DFT results

hexagonal Sn6Nb6La (P6/mmm, No. 191) was studied in r2SCAN, where its electron occupation of the 5s subshell per tin atom equals 1.3, its centre of gravity of the occupied Sn 5s states with respect to the Fermi energy equals -7.50 eV, its electron occupation of the 5p subshell per tin atom equals 2.7 and its centre of gravity of the occupied Sn 5p states with respect to the Fermi energy equals -2.57 eV. monoclinic IrLi2O4 (C2/m, No. 12) was studied in r2SCAN, where its electron occupation of the 5d subshell per iridium atom equals 6.1, its centre of gravity of the occupied Ir 5d states with respect to the Fermi energy equals -4.79 eV, its electron occupation of the 2p subshell per oxygen atom equals 4.9 and its centre of gravity of the occupied O 2p states with respect to the Fermi energy equals -3.41 eV. KPbPO4 (Pnma) was studied in r2SCAN, where its electron occupation of the 3p subshell per potassium atom equals 6.0, its VBM-referenced center of mass of the occupied K 3p partial DOS equals -11.58 eV, its electron occupation of the 6s subshell per lead atom equals 1.9, its VBM-referenced center of mass of the occupied Pb 6s partial DOS equals -4.94 eV, its electron occupation of the 6p subshell per lead atom equals 0.9 and its VBM-referenced center of mass of the occupied Pb 6p partial DOS equals -3.25 eV. monoclinic Ti3BTe (P2_1/m, No. 11) was studied in r2SCAN, where its electron occupation of the 5p subshell per tellurium atom equals 4.3 and its centre of gravity of the occupied Te 5p states with respect to the Fermi energy equals -5.05 eV. La3Co7B2 (C2/m) was studied in r2SCAN, where its electron occupation of the 5d subshell per lanthanum atom equals 2.6, its centre of gravity of the occupied La 5d states with respect to the Fermi energy equals -2.44 eV, its electron occupation of the 4f subshell per lanthanum atom equals 0.3, its centre of gravity of the occupied La 4f states with respect to the Fermi energy equals -1.55 eV, its electron occupation of the 3d subshell per cobalt atom equals 7.8 and its centre of gravity of the occupied Co 3d states with respect to the Fermi energy equals -1.97 eV. monoclinic C14H8Cl2N4 (P2_1/c, No. 14) was studied in r2SCAN+rVV10, where its electron occupation of the 2p subshell per carbon atom equals 2.7, its VBM-referenced center of mass of the occupied C 2p partial DOS equals -4.89 eV, its electron occupation of the 1s subshell per hydrogen atom equals 0.7, its VBM-referenced center of mass of the occupied H 1s partial DOS equals -5.70 eV, its electron occupation of the 2p subshell per nitrogen atom equals 3.1 and its VBM-referenced center of mass of the occupied N 2p partial DOS equals -4.45 eV. Within r2SCAN, Sr2Pd4Al3 (Cmce) is found to have an electron occupation of the 4d subshell per palladium atom of 9.4, a centre of gravity of the occupied Pd 4d states with respect to the Fermi energy of -3.41 eV, an electron occupation of the 3p subshell per aluminum atom of 2.3 and a centre of gravity of the occupied Al 3p states with respect to the Fermi energy of -2.79 eV. monoclinic CuIBr (P2_1/c, No. 14) was studied in r2SCAN+U+rVV10, where its electron occupation of the 3d subshell per copper atom equals 9.8, its centre of gravity of the occupied Cu 3d states with respect to the Fermi energy equals -2.07 eV, its electron occupation of the 5p subshell per iodine atom equals 5.1, its centre of gravity of the occupied I 5p states with respect to the Fermi energy equals -2.38 eV, its electron occupation of the 4p subshell per bromine atom equals 5.5 and its centre of gravity of the occupied Br 4p states with respect to the Fermi energy equals -2.83 eV. NbV3Ga2C2 (P3m1) was studied in r2SCAN, where its electron occupation of the 4d subshell per niobium atom equals 4.1, its centre of gravity of the occupied Nb 4d states with respect to the Fermi energy equals -3.27 eV, its electron occupation of the 3d subshell per vanadium atom equals 3.9, its centre of gravity of the occupied V 3d states with respect to the Fermi energy equals -2.63 eV, its electron occupation of the 4s subshell per gallium atom equals 1.2 and its centre of gravity of the occupied Ga 4s states with respect to the Fermi energy equals -6.52 eV. Within r2SCAN, BaRuZn3 (Imma) is found to have an electron occupation of the 5p subshell per barium atom of 6.0, a centre of gravity of the occupied Ba 5p states with respect to the Fermi energy of -13.91 eV, an electron occupation of the 4d subshell per ruthenium atom of 8.2, a centre of gravity of the occupied Ru 4d states with respect to the Fermi energy of -1.62 eV, an electron occupation of the 3d subshell per zinc atom of 10 and a centre of gravity of the occupied Zn 3d states with respect to the Fermi energy of -7.05 eV. triclinic Li2U3O20P4 (P-1, No. 2) was studied in r2SCAN, where its electron occupation of the 6d subshell per uranium atom equals 1.7, its VBM-referenced center of mass of the occupied U 6d partial DOS equals -3.23 eV, its electron occupation of the 5f subshell per uranium atom equals 2.6, its VBM-referenced center of mass of the occupied U 5f partial DOS equals -1.53 eV, its electron occupation of the 3p subshell per phosphorus atom equals 1.1 and its VBM-referenced center of mass of the occupied P 3p partial DOS equals -5.17 eV. C11H9AgClN3S (P-1) was studied in r2SCAN+rVV10, where its electron occupation of the 4d subshell per silver atom equals 9.8, its VBM-referenced center of mass of the occupied Ag 4d partial DOS equals -2.49 eV, its electron occupation of the 2p subshell per carbon atom equals 2.8, its VBM-referenced center of mass of the occupied C 2p partial DOS equals -5.19 eV, its electron occupation of the 2p subshell per nitrogen atom equals 3.2 and its VBM-referenced center of mass of the occupied N 2p partial DOS equals -5.71 eV. Within r2SCAN, FeCu3Zn4 (P4/mmm) is found to have an electron occupation of the 3d subshell per iron atom of 6.9, a centre of gravity of the occupied Fe 3d states with respect to the Fermi energy of -2.73 eV, an electron occupation of the 3d subshell per copper atom of 9.8, a centre of gravity of the occupied Cu 3d states with respect to the Fermi energy of -3.41 eV, an electron occupation of the 3d subshell per zinc atom of 10 and a centre of gravity of the occupied Zn 3d states with respect to the Fermi energy of -7.76 eV. tetragonal AuPdW (P4/nmm, No. 129) was studied in r2SCAN, where its electron occupation of the 5d subshell per tungsten atom equals 4.9, its centre of gravity of the occupied W 5d states with respect to the Fermi energy equals -3.12 eV, its electron occupation of the 4d subshell per palladium atom equals 9.2, its centre of gravity of the occupied Pd 4d states with respect to the Fermi energy equals -3.58 eV, its electron occupation of the 5d subshell per gold atom equals 9.7 and its centre of gravity of the occupied Au 5d states with respect to the Fermi energy equals -4.26 eV. Within r2SCAN+rVV10, monoclinic ZnY6Te3S2 (C2/m, No. 12) is found to have an electron occupation of the 5p subshell per tellurium atom of 4.6, a centre of gravity of the occupied Te 5p states with respect to the Fermi energy of -4.11 eV, an electron occupation of the 3p subshell per sulfur atom of 4.7 and a centre of gravity of the occupied S 3p states with respect to the Fermi energy of -5.26 eV. Within r2SCAN, monoclinic Ag2La4N (P2_1/m, No. 11) is found to have an electron occupation of the 2p subshell per nitrogen atom of 3.7 and a centre of gravity of the occupied N 2p states with respect to the Fermi energy of -3.39 eV. KHPo (Pm) was studied in r2SCAN+rVV10, where its electron occupation of the 3p subshell per potassium atom equals 6.0, its centre of gravity of the occupied K 3p states with respect to the Fermi energy equals -14.16 eV, its electron occupation of the 1s subshell per hydrogen atom equals 1.0, its centre of gravity of the occupied H 1s states with respect to the Fermi energy equals -7.19 eV, its electron occupation of the 6p subshell per polonium atom equals 4.7 and its centre of gravity of the occupied Po 6p states with respect to the Fermi energy equals -1.34 eV. Within r2SCAN, triclinic Ge2As2O7 (P-1, No. 2) is found to have an electron occupation of the 4s subshell per germanium atom of 0.5, a VBM-referenced center of mass of the occupied Ge 4s partial DOS of -7.97 eV, an electron occupation of the 4p subshell per germanium atom of 1.0, a VBM-referenced center of mass of the occupied Ge 4p partial DOS of -4.63 eV, an electron occupation of the 4s subshell per arsenic atom of 1.4 and a VBM-referenced center of mass of the occupied As 4s partial DOS of -6.46 eV. CsBiCr2O8 (C2/m) was studied in r2SCAN, where its electron occupation of the 3d subshell per chromium atom equals 3.9, its VBM-referenced center of mass of the occupied Cr 3d partial DOS equals -4.07 eV, its electron occupation of the 2p subshell per oxygen atom equals 4.7 and its VBM-referenced center of mass of the occupied O 2p partial DOS equals -2.59 eV. Within r2SCAN+U, triclinic Ca2MnV2O8·2H2O (P-1, No. 2) is found to have an electron occupation of the 3d subshell per manganese atom of 5.1, a VBM-referenced center of mass of the occupied Mn 3d partial DOS of -2.42 eV, an electron occupation of the 3d subshell per vanadium atom of 2.9, a VBM-referenced center of mass of the occupied V 3d partial DOS of -4.39 eV, an electron occupation of the 2p subshell per oxygen atom of 5.0 and a VBM-referenced center of mass of the occupied O 2p partial DOS of -3.69 eV. triclinic Ca3C3S (P1, No. 1) was studied in r2SCAN, where its electron occupation of the 2p subshell per carbon atom equals 3.6, its electron occupation of the 3p subshell per sulfur atom equals 5.4 and its VBM-referenced center of mass of the occupied S 3p partial DOS equals -2.94 eV. Within r2SCAN, rhombohedral BeZnSe2 (R3m, No. 160) is found to have an electron occupation of the 3d subshell per zinc atom of 10, a VBM-referenced center of mass of the occupied Zn 3d partial DOS of -6.54 eV, an electron occupation of the 4p subshell per selenium atom of 4.8 and a VBM-referenced center of mass of the occupied Se 4p partial DOS of -2.82 eV. Within r2SCAN, monoclinic WLa2O6 (C2/c, No. 15) is found to have an electron occupation of the 5d subshell per lanthanum atom of 1.1, a VBM-referenced center of mass of the occupied La 5d partial DOS of -2.51 eV, an electron occupation of the 4f subshell per lanthanum atom of 0.2, a VBM-referenced center of mass of the occupied La 4f partial DOS of -1.42 eV, an electron occupation of the 5d subshell per tungsten atom of 3.1 and a VBM-referenced center of mass of the occupied W 5d partial DOS of -4.49 eV. Within r2SCAN+rVV10, InGe2SbTe5 (P3m1) is found to have an electron occupation of the 5s subshell per indium atom of 1.2, a centre of gravity of the occupied In 5s states with respect to the Fermi energy of -6.01 eV, an electron occupation of the 5p subshell per indium atom of 1.8, an electron occupation of the 4s subshell per germanium atom of 1.8, a centre of gravity of the occupied Ge 4s states with respect to the Fermi energy of -7.64 eV and an electron occupation of the 4p subshell per germanium atom of 2.3. Within r2SCAN, orthorhombic Zn2Pd2La3Ge4 (Immm, No. 71) is found to have an electron occupation of the 3d subshell per zinc atom of 9.9, a centre of gravity of the occupied Zn 3d states with respect to the Fermi energy of -7.73 eV, an electron occupation of the 4s subshell per germanium atom of 1.4, a centre of gravity of the occupied Ge 4s states with respect to the Fermi energy of -8.71 eV, an electron occupation of the 4p subshell per germanium atom of 3.2 and a centre of gravity of the occupied Ge 4p states with respect to the Fermi energy of -2.66 eV. cubic Cr4MnCuS8 (F-43m, No. 216) was studied in r2SCAN, where its electron occupation of the 3d subshell per copper atom equals 9.6, its centre of gravity of the occupied Cu 3d states with respect to the Fermi energy equals -2.03 eV, its electron occupation of the 3d subshell per manganese atom equals 5.2, its centre of gravity of the occupied Mn 3d states with respect to the Fermi energy equals -3.25 eV, its electron occupation of the 3d subshell per chromium atom equals 4.7 and its centre of gravity of the occupied Cr 3d states with respect to the Fermi energy equals -2.35 eV. Within r2SCAN, tetragonal Ag4RhMg5 (P4/mmm, No. 123) is found to have an electron occupation of the 4d subshell per rhodium atom of 8.9, a centre of gravity of the occupied Rh 4d states with respect to the Fermi energy of -2.01 eV, an electron occupation of the 4d subshell per silver atom of 9.9 and a centre of gravity of the occupied Ag 4d states with respect to the Fermi energy of -5.38 eV. Within r2SCAN+rVV10, cubic TlNa2Sb (Fm-3m, No. 225) is found to have an electron occupation of the 6s subshell per thallium atom of 1.8, a VBM-referenced center of mass of the occupied Tl 6s partial DOS of -5.77 eV, an electron occupation of the 6p subshell per thallium atom of 1.6, an electron occupation of the 5s subshell per antimony atom of 1.7, a VBM-referenced center of mass of the occupied Sb 5s partial DOS of -8.11 eV and an electron occupation of the 5p subshell per antimony atom of 4.1. orthorhombic GaGd2Ge (Amm2, No. 38) was studied in r2SCAN, where its electron occupation of the 5d subshell per gadolinium atom equals 2.1, its centre of gravity of the occupied Gd 5d states with respect to the Fermi energy equals -1.97 eV, its electron occupation of the 4f subshell per gadolinium atom equals 7.0, its centre of gravity of the occupied Gd 4f states with respect to the Fermi energy equals -5.42 eV, its electron occupation of the 4s subshell per gallium atom equals 1.1 and its centre of gravity of the occupied Ga 4s states with respect to the Fermi energy equals -6.33 eV. monoclinic ZrCe2Sr3As6 (C2/m, No. 12) was studied in r2SCAN+rVV10, where its electron occupation of the 5d subshell per cerium atom equals 2.3, its electron occupation of the 4f subshell per cerium atom equals 1.0, its VBM-referenced center of mass of the occupied Ce 4f partial DOS equals -0.62 eV, its electron occupation of the 4d subshell per zirconium atom equals 2.7, its electron occupation of the 4s subshell per arsenic atom equals 1.6 and its VBM-referenced center of mass of the occupied As 4s partial DOS equals -9.59 eV. orthorhombic Al4PtCa (Pmma, No. 51) was studied in r2SCAN, where its electron occupation of the 5d subshell per platinum atom equals 9.0, its centre of gravity of the occupied Pt 5d states with respect to the Fermi energy equals -5.42 eV, its electron occupation of the 3p subshell per aluminum atom equals 2.3 and its centre of gravity of the occupied Al 3p states with respect to the Fermi energy equals -4.06 eV. Within r2SCAN, hexagonal AlZnCr4C2 (P-6m2, No. 187) is found to have an electron occupation of the 2p subshell per carbon atom of 3.2 and a centre of gravity of the occupied C 2p states with respect to the Fermi energy of -4.94 eV.